Computed values

Ti2Rh4SiGe [Cmmm, #65] was studied in HSE (remark: doubtful: the cell and its end members may not have kept one structure), where its mixing energy relative to TiRh2Si and TiRh2Ge in the I4/mmm structure equals 1.647 meV/atom.